## Zr2ZnSi (Amm2, orthorhombic), (010) facet, 9.5 Å thick
hybrid DFT (HSE06) results
computed band gap: 0.0 eV